Q: What does HISS give for CrNi7 (P-6m2) (remark: doubtful: the run may have ended in a false, metastable or unconverged electronic or spin state)?
A: The density of states within about 0.4 eV of the Fermi level is 0.294 states/eV per atom, the spin polarisation near the Fermi level is -0.93 % and the largest spin moment on one atom is 3.469 μB.

Task: estimate the mBEEF result for ordered Y2Si1.5Ge1.5 (Cm).
Answer: density of states within about 0.4 eV of the Fermi level 0.323 states/eV per atom

Task: estimate the vdW-DF2 result for TaW2Al (Immm).
Answer: density of states within about 0.4 eV of the Fermi level 0.922 states/eV per atom

Task: estimate the r2SCAN result for W substituting for Ta in L12 TaCo3 (Pm-3m) (1 in 8).
Answer: density of states within about 0.4 eV of the Fermi level 0.783 states/eV per atom

Task: estimate the optB86b-vdW result for Ag on the Ga site (Ag_Ga) in Cr2GaC MAX phase (P63/mmc) (1 in 8).
Answer: density of states within about 0.4 eV of the Fermi level 0.869 states/eV per atom

Q: What does r2SCAN give for a neutral Ti monovacancy (V_Ti) (site 2 of 3) in Ti4Ni2P3 (Amm2) (36-atom cell)?
A: The density of states within about 0.4 eV of the Fermi level is 0.609 states/eV per atom.

Q: What does r2SCAN give for Mn on the Fe site (Mn_Fe) in FePt2Cu (Pmmm) (1 in 8)?
A: The density of states within about 0.4 eV of the Fermi level is 0.475 states/eV per atom, the spin polarisation near the Fermi level is 6.97 %, the net spin moment of the cell is 0.349 μB and the largest spin moment on one atom is 4.149 μB.

Task: estimate the vdW-DF2 result for a neutral Ni monovacancy (V_Ni) (next to 9 Co and 3 Ni) in Co13Ni3 (Amm2) (32-atom cell).
Answer: density of states within about 0.4 eV of the Fermi level 1.116 states/eV per atom, spin polarisation near the Fermi level -53.62 %, net spin moment of the cell 44.03 μB and largest spin moment on one atom 1.638 μB

Task: estimate the r2SCAN result for Zr substituting for Hf in HfVMn4 (F-43m) (1 in 4) (remark: doubtful).
Answer: density of states within about 0.4 eV of the Fermi level 0.794 states/eV per atom, spin polarisation near the Fermi level 23.97 %, net spin moment of the cell 22.13 μB and largest spin moment on one atom 2.360 μB

Q: What does PBEsol give for a neutral Pd-on-Ga antisite in Pd4GaAl3 (R3) (32-atom cell)?
A: The density of states within about 0.4 eV of the Fermi level is 0.359 states/eV per atom.

Task: estimate the r2SCAN result for vanadium on the Hf site in ordered Hf0.5Ti1.5Al (P-3m1) (1 in 6).
Answer: density of states within about 0.4 eV of the Fermi level 0.917 states/eV per atom

Q: What does PBEsol give for Zr substituting for Hf in CuInHfO4 (Pmc21) (1 in 4)?
A: The density of states within about 0.4 eV of the Fermi level is 0.172 states/eV per atom.

Q: What does PBEsol give for TaV2 Laves phase (Fd-3m)?
A: The density of states within about 0.4 eV of the Fermi level is 1.313 states/eV per atom.

Task: estimate the LDA result for Sr on the La site (Sr_La) in Mg2LaAg (F-43m) (1 in 8).
Answer: density of states within about 0.4 eV of the Fermi level 0.643 states/eV per atom

Q: What does HSE06 give for As on the N site (As_N) in Ti3GeN2 (P63/mmc) (1 in 16)?
A: The density of states within about 0.4 eV of the Fermi level is 0.349 states/eV per atom.

Q: What does WC give for NbV2 (P63/mmc)?
A: The density of states within about 0.4 eV of the Fermi level is 1.035 states/eV per atom.

Task: estimate the vdW-DF3-opt2 result for Ag2Cu3Al2 (P3m1).
Answer: density of states within about 0.4 eV of the Fermi level 0.244 states/eV per atom

Q: What does PBEsol give for a neutral Mo monovacancy (V_Mo) (site 1 of 3) in Hf2Ta3Mo3C8 (P1) (32-atom cell) (remark: doubtful: the cells may differ in a second way, such as a distortion that only some of them made, so their differences needn't come from the stated change)?
A: The density of states within about 0.4 eV of the Fermi level is 0.307 states/eV per atom.

Task: estimate the r2SCAN+SOC result for C40 NbGe2.
Answer: density of states within about 0.4 eV of the Fermi level 0.332 states/eV per atom

Task: estimate the r2SCAN result for Cd on the Al site (Cd_Al) in LaAl2Ge2 (P-3m1) (1 in 12).
Answer: density of states within about 0.4 eV of the Fermi level 0.333 states/eV per atom

Task: estimate the LDA result for Ir5Sn7 (I4mm).
Answer: density of states within about 0.4 eV of the Fermi level 0.403 states/eV per atom

Q: What does HSE06 give for La3CrAl3Ge2 (P31m)?
A: The density of states within about 0.4 eV of the Fermi level is 0.281 states/eV per atom, the spin polarisation near the Fermi level is -4.30 % and the largest spin moment on one atom is 3.652 μB.

Q: What does PBEsol give for Pt3Ag2 (R-3m)?
A: The density of states within about 0.4 eV of the Fermi level is 0.825 states/eV per atom.

Q: What does HLE17 give for a neutral Al-on-Ca antisite defect (Al_Ca) in Ca2PdAl3 (R-3m) (24-atom cell)?
A: The density of states within about 0.4 eV of the Fermi level is 0.492 states/eV per atom.

Q: What does PBEsol give for PtPd5 (P-6m2)?
A: The density of states within about 0.4 eV of the Fermi level is 1.830 states/eV per atom.

Task: estimate the AM05 result for W on the Nb site (W_Nb) (16-fold site) in Be3Nb (R-3m) (1 in 12) (remark: doubtful: the average over energy may be far from the value at the Fermi level itself, and can even change the other way).
Answer: density of states within about 0.4 eV of the Fermi level 0.314 states/eV per atom

Q: What does r2SCAN give for Yb2Ni12P7 (P-6) (remark: doubtful: the average over energy may be far from the value at the Fermi level itself, and can even change the other way)?
A: The density of states within about 0.4 eV of the Fermi level is 1.145 states/eV per atom.

Q: What does PBEsol give for Cr7Se8 (C2/m)?
A: The density of states within about 0.4 eV of the Fermi level is 0.608 states/eV per atom, the spin polarisation near the Fermi level is 7.31 % and the largest spin moment on one atom is 3.073 μB.

Task: estimate the r2SCAN result for a neutral Bi vacancy in AgInBi (F-43m) (24-atom cell).
Answer: density of states within about 0.4 eV of the Fermi level 0.451 states/eV per atom

Task: estimate the HSE06 result for Ca2Ru2O7 (Fd-3m) (remark: doubtful: the cells may be in different spin or electronic states, so their differences needn't come from the stated change).
Answer: density of states within about 0.4 eV of the Fermi level 0.432 states/eV per atom

Q: What does SCAN give for O on the N site (O_N) (site 2 of 4) in Ta3Nb4C3N4 (P3m1) (25% O)?
A: The density of states within about 0.4 eV of the Fermi level is 0.352 states/eV per atom.

Q: What does LDA give for Fe substituting for Al in Ca3AlO (Pm-3m) (25% Fe)?
A: The density of states within about 0.4 eV of the Fermi level is 0.782 states/eV per atom, the spin polarisation near the Fermi level is -31.90 %, the net spin moment of the cell is 2.515 μB and the largest spin moment on one atom is 2.689 μB.